Formula & Theory & Remark & Result \\
\hline
tetragonal CuGaSe2(103)/tetragonal AgGaS2(103) stack, fit 2 & r²SCAN+rVV10 & not checked against measurements & valence-band edge of CuGaSe2 above that of AgGaS2 0.86 eV; conduction-band edge of CuGaSe2 above that of AgGaS2 -0.14 eV \\
Os(0001) deposited on Nb2O5(111) & r²SCAN+rVV10 & this method failed a lab check: a work of adhesion's change between two substrates & interfacial cleavage energy 1.58 J/m2; interfacial work of adhesion (bounded above by 2γ of the metal) 1.58 J/m2; wetting angle 124 ° \\
P21/c La2Si2O7(011) on P63/mmc WS2(0001) & r²SCAN+rVV10 & - & work of separation (WoS) 0.34 J/m2; shortest film–substrate distance 3.11 Å; interfacial dipole shift -0.46 eV \\
cubic YRh2(111) grown on tetragonal MoSi2(110) & r²SCAN+rVV10 & - & work of separation (WoS) 3.50 J/m2; shortest film–substrate distance 2.37 Å; junction contact potential -0.79 eV \\